Simulation summary

crystal	symmetry	theory	energy of formation [eV/atom]
SrAs2O6	P63/mcm	HSE06	-1.8
Ag4TeO5	C2/c	r2SCAN+rVV10	-0.6
Mg3Hg2Se5	I-4m2	r2SCAN+rVV10	-1.0
Mo3Se3I	R-3	r2SCAN+rVV10	-0.6
LaYO2	R-3m	r2SCAN	-3.0
Bi2Sn3Te6	R-3m	r2SCAN+rVV10	-0.3
La2C2Te	C2/c	HSE06	-0.9
TaCo4Ga3	I4/mmm	r2SCAN	-0.3
BaMn4Cl12	Im-3	r2SCAN+U+rVV10	-1.7
SrPtSn	Pnma	r2SCAN	-0.9
BiNbO4	Pbcn	r2SCAN+rVV10	-2.3
U2Co3Si	P63/mmc	r2SCAN	-0.4